First-principles data

SnAg<sub>3</sub> (space group Pmmn), [100](010) slip, slip between neighbouring atomic layers 2.40 Å apart, cell setting with b < c < a; PBEsol on r2SCAN geometries (remark: not checked against measurements); unstable SFE with out-of-plane relaxation only 423 mJ/m²
cadmium sulphide (CdS) (space group P6<sub>3</sub>mc), glide on (0001) with slip vector 1/3[1-100], glide set, ε<sub>⊥</sub> = −3% (tension positive), work against the corresponding fixed normal stress included; LDA on r2SCAN geometries (remark: not checked against measurements); unstable SFE with out-of-plane relaxation only 808 mJ/m²; γ-surface energy at the full slip vector, atoms relaxed only perpendicular to the slip plane 11.1 mJ/m²
BAs (space group F-43m), slip by 1/2[1-10] on (111), in the shuffle set, under 3% compressive strain along the plane's normal, counting the work against that constant stress; PBEsol on r2SCAN geometries (remark: not checked against measurements); unstable SFE with out-of-plane relaxation only 3129 mJ/m²
CoAl (space group Pm-3m), slip by [001] on (110); r2SCAN (remark: not checked against measurements); unstable SFE with out-of-plane relaxation only 2238 mJ/m²; normalised shear displacement at the peak of the γ-line, out-of-plane relaxation only 0.5; peak restoring shear stress from the GSFE curve, normal-only relaxation 24.89 GPa